Computed values

Calculations on LaTiNO2 [I212121] with r2SCAN yield an a of 5.615 Å, a b of 5.631 Å, a unit-cell parameter c of 7.784 Å, a density of 6.282 g/cm^3 and a ⟨dNN⟩ of 2.079 Å.